YSc2InN4 (P2/m, no. 10), +3.6% biaxial strain in the (001) plane by r2SCAN meta-GGA → CBM effective mass 0.35 m_e